## Pca2₁ ZrO₂ with Gd on 12.5% and Ta on 12.5% of the cation sites, stress-free, one quasi-random Zr24Gd4Ta4O64 cell, uniform polarization reversal with oxygen crossing the cation planes, through Pbcm
r2SCAN+rVV10 results
remark: this method missed its lab check; real films switch at far lower fields
intrinsic switching field from the maximum slope of the energy path, forward: 13.2 MV/cm
E_c (intrinsic, max. path slope, backward): 14.0 MV/cm

## polar orthorhombic (Pca21) Hf0.5Zr0.5O2 with Sn on 6.25% of the cation sites, stress-free, one quasi-random Hf15Zr15Sn2O64 cell, uniform polarization reversal with the polar and spacer layers swapping roles
r2SCAN meta-GGA results
remark: the same calculation in r2SCAN+rVV10 missed its lab check; another path to the same state is lower; real films switch at far lower fields
intrinsic switching field from the maximum slope of the energy path, forward: 11.5 MV/cm
E_c (intrinsic, max. path slope, backward): 11.2 MV/cm

## O-deficient orthorhombic Pca2_1 ZrO₂ with uncompensated vacancies on 4.69% of the O sites, stress-free, Zr32O61 cell, uniform polarization reversal through the tetragonal structure
DFT (PBEsol) results
remark: the same calculation in r2SCAN+rVV10 missed its lab check; real films switch at far lower fields
intrinsic switching field from the maximum slope of the energy path, forward: 11.5 MV/cm
E_c (intrinsic, max. path slope, backward): 11.5 MV/cm

## vacancy-compensated Mg-doped Pca2₁ ZrO₂, Mg on 3.12% of cation sites and vacancies on 1.56% of O sites, (001) film at -1% biaxial strain, one quasi-random Zr31MgO63 cell, uniform polarization reversal with the polar and spacer layers swapping roles
r2SCAN+rVV10 results
remark: this method missed its lab check; real films switch at far lower fields
intrinsic switching field from the maximum slope of the energy path, forward: 8.8 MV/cm
E_c (intrinsic, max. path slope, backward): 6.9 MV/cm

## vacancy-compensated Mg-doped Pca2₁ HfO₂, Mg on 3.12% of cation sites and vacancies on 1.56% of O sites, (111) film at -3% biaxial strain, one quasi-random Hf31MgO63 cell, uniform polarization reversal with the polar and spacer layers swapping roles
r2SCAN+rVV10 results
remark: this method missed its lab check; real films switch at far lower fields
intrinsic switching field from the maximum slope of the energy path, forward: 10.6 MV/cm
E_c (intrinsic, max. path slope, backward): 5.7 MV/cm

## w-AlN:Y with Y at 16.7% of cation sites, (0001) film at -1% biaxial strain, one quasi-random Al40Y8N48 cell, uniform polarization reversal through the layered hexagonal structure
DFT (PBEsol) results
remark: the same calculation in r2SCAN+rVV10 missed its lab check; real films switch at far lower fields
intrinsic switching field from the maximum slope of the energy path, forward: 34.7 MV/cm
E_c (intrinsic, max. path slope, backward): 34.2 MV/cm

## polar orthorhombic (Pca21) HfO2 with Si on 3.12% of the cation sites and uncompensated vacancies on 1.56% of the O sites, stress-free, one quasi-random Hf31SiO63 cell, uniform polarization reversal with oxygen crossing the cation planes, through Pbcm
r2SCAN meta-GGA results
remark: the same calculation in r2SCAN+rVV10 missed its lab check; real films switch at far lower fields
intrinsic switching field from the maximum slope of the energy path, forward: 19.5 MV/cm
E_c (intrinsic, max. path slope, backward): 20.2 MV/cm

## vacancy-compensated Be-doped Pca2₁ HfO₂, Be on 6.25% of cation sites and vacancies on 3.12% of O sites, stress-free, one quasi-random Hf30Be2O62 cell, uniform polarization reversal through the tetragonal structure
DFT (PBEsol) results
remark: the same calculation in r2SCAN+rVV10 missed its lab check; the tetragonal structure is distorted; real films switch at far lower fields
intrinsic switching field from the maximum slope of the energy path, forward: 35.2 MV/cm
E_c (intrinsic, max. path slope, backward): 14.1 MV/cm

## w-AlN:Sc with Sc at 25% of cation sites, (0001) film at +2% biaxial strain, one quasi-random Al36Sc12N48 cell, uniform polarization reversal through the layered hexagonal structure
r2SCAN+rVV10 results
remark: this method missed its lab check; real films switch at far lower fields
intrinsic switching field from the maximum slope of the energy path, forward: 18.0 MV/cm
E_c (intrinsic, max. path slope, backward): 17.5 MV/cm

## polar orthorhombic (Pca21) Hf0.5Zr0.5O2 with In on 6.25% of the cation sites and Ta on 6.25% of the cation sites, stress-free, one quasi-random Hf14Zr14In2Ta2O64 cell, uniform polarization reversal with oxygen crossing the cation planes, through Pbcm
DFT-LDA results
remark: the same calculation in r2SCAN+rVV10 missed its lab check; real films switch at far lower fields
intrinsic switching field from the maximum slope of the energy path, forward: 16.4 MV/cm
E_c (intrinsic, max. path slope, backward): 16.3 MV/cm

## vacancy-compensated Ni-doped Pca2₁ ZrO₂, Ni on 6.25% of cation sites and vacancies on 3.12% of O sites, stress-free, one quasi-random Zr30Ni2O62 cell, uniform polarization reversal with the polar and spacer layers swapping roles
DFT-LDA results
remark: the same calculation in r2SCAN+rVV10 missed its lab check; real films switch at far lower fields
intrinsic switching field from the maximum slope of the energy path, forward: 7.9 MV/cm
E_c (intrinsic, max. path slope, backward): 3.5 MV/cm

## Ce-doped HfO₂ in the polar Pca2₁ phase, 12.5% of cation sites, with the dopants aggregated on neighbouring sites, stress-free, Hf28Ce4O64 cell, uniform polarization reversal through the tetragonal structure
DFT-LDA results
remark: the same calculation in r2SCAN+rVV10 missed its lab check; real films switch at far lower fields
intrinsic switching field from the maximum slope of the energy path, forward: 12.8 MV/cm
E_c (intrinsic, max. path slope, backward): 12.9 MV/cm

## wurtzite GaN with Y on 33.3% of the cation sites, stress-free, one quasi-random Ga32Y16N48 cell, uniform polarization reversal through the layered hexagonal structure
DFT (PBEsol) results
remark: the same calculation in r2SCAN+rVV10 missed its lab check; real films switch at far lower fields
intrinsic switching field from the maximum slope of the energy path, forward: 20.8 MV/cm
E_c (intrinsic, max. path slope, backward): 21.2 MV/cm

## vacancy-compensated Pb-doped Pca2₁ ZrO₂, Pb on 3.12% of cation sites and vacancies on 1.56% of O sites, stress-free, one quasi-random Zr31PbO63 cell, uniform polarization reversal with the polar and spacer layers swapping roles
DFT-LDA results
remark: the same calculation in r2SCAN+rVV10 missed its lab check; real films switch at far lower fields
intrinsic switching field from the maximum slope of the energy path, forward: 9.1 MV/cm
E_c (intrinsic, max. path slope, backward): 6.8 MV/cm

## polar orthorhombic (Pca21) HfO2 with Ba on 3.12% of the cation sites and compensating vacancies on 1.56% of the O sites, (001) film at 0% biaxial strain, one quasi-random Hf31BaO63 cell, uniform polarization reversal through the tetragonal structure
r2SCAN meta-GGA results
remark: the same calculation in r2SCAN+rVV10 missed its lab check; the tetragonal structure is distorted; real films switch at far lower fields
intrinsic switching field from the maximum slope of the energy path, forward: 15.8 MV/cm
E_c (intrinsic, max. path slope, backward): 7.9 MV/cm

## polar orthorhombic (Pca21) HfO2 with Y on 6.25% of the cation sites and F on 3.12% of the anion sites, stress-free, one quasi-random Hf30Y2O62F2 cell, uniform polarization reversal through the tetragonal structure
DFT (PBEsol) results
remark: the same calculation in r2SCAN+rVV10 missed its lab check; the tetragonal structure is distorted; real films switch at far lower fields
intrinsic switching field from the maximum slope of the energy path, forward: 17.6 MV/cm
E_c (intrinsic, max. path slope, backward): 15.9 MV/cm

## Hf₀.₅Zr₀.₅O₂ in the polar orthorhombic Pca2_1 structure with Al replacing 6.25% of the cations and O vacancies on 1.56% (compensating) and 1.56% (uncompensated) of the O sites, stress-free, one quasi-random Hf15Zr15Al2O62 cell, uniform polarization reversal through the tetragonal structure
DFT (PBEsol) results
remark: the same calculation in r2SCAN+rVV10 missed its lab check; the tetragonal structure is distorted; real films switch at far lower fields
intrinsic switching field from the maximum slope of the energy path, forward: 11.1 MV/cm
E_c (intrinsic, max. path slope, backward): 5.4 MV/cm

## polar Pca2₁ phase of ZrO₂ doped with N on 3.12% of anion sites and compensated by vacancies on 1.56% of O sites, stress-free, Zr32O61N2 cell, uniform polarization reversal through the tetragonal structure
r2SCAN meta-GGA results
remark: the same calculation in r2SCAN+rVV10 missed its lab check; real films switch at far lower fields
intrinsic switching field from the maximum slope of the energy path, forward: 9.0 MV/cm
E_c (intrinsic, max. path slope, backward): 6.6 MV/cm

## polar orthorhombic (space group No. 29) HfO₂ with Si on 6.25% of cation sites, the dopants arranged to fill adjacent cation planes normal to c in turn, stress-free, Hf30Si2O64 cell, uniform polarization reversal through the tetragonal structure
r2SCAN meta-GGA results
remark: the same calculation in r2SCAN+rVV10 missed its lab check; the tetragonal structure is distorted; real films switch at far lower fields
intrinsic switching field from the maximum slope of the energy path, forward: 13.1 MV/cm
E_c (intrinsic, max. path slope, backward): 12.4 MV/cm

## wurtzite GaN with Sc on 25% of the cation sites, with the dopants confined to every second basal plane, stress-free, Ga36Sc12N48 cell, uniform polarization reversal through the layered hexagonal structure
r2SCAN+rVV10 results
remark: this method missed its lab check; real films switch at far lower fields
intrinsic switching field from the maximum slope of the energy path, forward: 30.1 MV/cm
E_c (intrinsic, max. path slope, backward): 30.1 MV/cm

## w-GaN:Nd with Nd at 16.7% of cation sites, stress-free, one quasi-random Ga40Nd8N48 cell, uniform polarization reversal through the layered hexagonal structure
r2SCAN meta-GGA results
remark: the same calculation in r2SCAN+rVV10 missed its lab check; real films switch at far lower fields
intrinsic switching field from the maximum slope of the energy path, forward: 32.2 MV/cm
E_c (intrinsic, max. path slope, backward): 31.9 MV/cm

## Pca2₁ Hf₀.₅Zr₀.₅O₂ with In on 12.5% and Ta on 12.5% of the cation sites, stress-free, one quasi-random Hf12Zr12In4Ta4O64 cell, uniform polarization reversal through the tetragonal structure
DFT (PBEsol) results
remark: the same calculation in r2SCAN+rVV10 missed its lab check; real films switch at far lower fields
intrinsic switching field from the maximum slope of the energy path, forward: 12.7 MV/cm
E_c (intrinsic, max. path slope, backward): 12.2 MV/cm

## (Li, Nb)-codoped w-GaN with Li on 12.5% and Nb on 12.5% of cation sites, stress-free, one quasi-random Ga36Li6Nb6N48 cell, uniform polarization reversal through the layered hexagonal structure
DFT (PBEsol) results
remark: the same calculation in r2SCAN+rVV10 missed its lab check; real films switch at far lower fields
intrinsic switching field from the maximum slope of the energy path, forward: 19.6 MV/cm
E_c (intrinsic, max. path slope, backward): 18.6 MV/cm

## (Zn, Ti)-codoped w-Al₀.₆₇Sc₀.₃₃N with Zn on 4.17% and Ti on 4.17% of cation sites, stress-free, one quasi-random Al28Sc16Ti2Zn2N48 cell, uniform polarization reversal through the layered hexagonal structure
DFT (PBEsol) results
remark: the same calculation in r2SCAN+rVV10 missed its lab check; probably an upper bound; real films switch at far lower fields
intrinsic switching field from the maximum slope of the energy path, forward: 6.2 MV/cm
E_c (intrinsic, max. path slope, backward): 5.5 MV/cm

## w-AlN:Er with Er at 25% of cation sites, stress-free, one quasi-random Al36Er12N48 cell, uniform polarization reversal through the layered hexagonal structure
DFT (PBEsol) results
remark: the same calculation in r2SCAN+rVV10 missed its lab check; real films switch at far lower fields
intrinsic switching field from the maximum slope of the energy path, forward: 21.7 MV/cm
E_c (intrinsic, max. path slope, backward): 20.0 MV/cm

## w-GaN:B with B at 4.17% of cation sites, (0001) film at +2% biaxial strain, one quasi-random Ga46B2N48 cell, uniform polarization reversal through the layered hexagonal structure
DFT-LDA results
remark: the same calculation in r2SCAN+rVV10 missed its lab check; real films switch at far lower fields
intrinsic switching field from the maximum slope of the energy path, forward: 38.7 MV/cm
E_c (intrinsic, max. path slope, backward): 38.7 MV/cm

## wurtzite ZnO with Mg on 16.7% of the cation sites, (0001) film at -3% biaxial strain, one quasi-random Zn40Mg8O48 cell, uniform polarization reversal through the layered hexagonal structure
DFT (PBEsol) results
remark: the same calculation in r2SCAN+rVV10 missed its lab check; real films switch at far lower fields
intrinsic switching field from the maximum slope of the energy path, forward: 48.8 MV/cm
E_c (intrinsic, max. path slope, backward): 47.2 MV/cm

## polar orthorhombic (Pca21) Hf0.5Zr0.5O2 with Sc on 6.25% of the cation sites and compensating vacancies on 1.56% of the O sites, (001) film at 0% biaxial strain, one quasi-random Hf15Zr15Sc2O63 cell, uniform polarization reversal through the tetragonal structure
DFT-LDA results
remark: the same calculation in r2SCAN+rVV10 missed its lab check; real films switch at far lower fields
intrinsic switching field from the maximum slope of the energy path, forward: 11.0 MV/cm
E_c (intrinsic, max. path slope, backward): 10.6 MV/cm

## polar orthorhombic (Pca21) ZrO2 with Sn on 6.25% of the cation sites, stress-free, one quasi-random Zr30Sn2O64 cell, uniform polarization reversal with the polar and spacer layers swapping roles
r2SCAN+rVV10 results
remark: this method missed its lab check; another path to the same state is lower; real films switch at far lower fields
intrinsic switching field from the maximum slope of the energy path, forward: 13.1 MV/cm
E_c (intrinsic, max. path slope, backward): 13.2 MV/cm

## polar orthorhombic (Pca21) Hf0.5Zr0.5O2 with Ca on 3.12% of the cation sites and compensating vacancies on 1.56% of the O sites, (111) film at -3% biaxial strain, one quasi-random Zr16Hf15CaO63 cell, uniform polarization reversal through the tetragonal structure
r2SCAN+rVV10 results
remark: this method missed its lab check; real films switch at far lower fields
intrinsic switching field from the maximum slope of the energy path, forward: 9.0 MV/cm
E_c (intrinsic, max. path slope, backward): 7.2 MV/cm

## w-Al₀.₇₅Sc₀.₂₅N:B with B at 8.33% of cation sites, stress-free, one quasi-random Al32Sc12B4N48 cell, uniform polarization reversal through the layered hexagonal structure
DFT (PBEsol) results
remark: the same calculation in r2SCAN+rVV10 missed its lab check; real films switch at far lower fields
intrinsic switching field from the maximum slope of the energy path, forward: 18.1 MV/cm
E_c (intrinsic, max. path slope, backward): 20.7 MV/cm

## polar o-phase of Hf₀.₅Zr₀.₅O₂ (Pca2_1) with Si substituting 3.12% of the cations and 1.56% of the O sites left vacant without charge compensation, stress-free, one quasi-random Zr16Hf15SiO63 cell, uniform polarization reversal with oxygen crossing the cation planes, through Pbcm
DFT-LDA results
remark: the same calculation in r2SCAN+rVV10 missed its lab check; real films switch at far lower fields
intrinsic switching field from the maximum slope of the energy path, forward: 16.7 MV/cm
E_c (intrinsic, max. path slope, backward): 16.1 MV/cm